Simulation summary

With BLYP, we obtain for substitutional S on the N site (SN) in W2NbC2N (space group P3m1) (1 in 4) an electronic DOS in a window of about ±0.4 eV centered on the Fermi energy of 0.181 states/eV per atom.
Calculations on Sn2GeSi5 (space group R3m) with PBEsol yield an electronic DOS in a window of about ±0.4 eV centered on the Fermi energy of 0.075 states/eV per atom.